Crystal, Space group, Functional, Remark, Excess enthalpy over a mechanical mixture of P63mc ZnO and P63mc ZnS [meV/atom]
Zn2SO, P3m1, MACE-MPA-0 (machine-learned potential), doubtful: the cell and its end members may not have kept one structure, 137.3